When Co4FePt3 (I4/mmm) is calculated with PET-OMat-S (machine-learned potential), the ΔEf is -0.1 eV/atom.
When potassium lanthanum titanium selenide (KLaTi2Se6) (P4/mmm) is calculated with PET-OMat-S (machine-learned potential), the ΔEf is -1.2 eV/atom.
We ran PBEsol on titanium zirconium nitride (Ti5ZrN6) (P-3m1) (remark: doubtful: it includes the strain energy of another functional's geometry) and found that its ΔEf is -2.0 eV/atom.
When AlNbO4 (I41/a) is calculated with LAK (remark: doubtful: it includes the strain energy of another functional's geometry), the ΔEf is -3.0 eV/atom.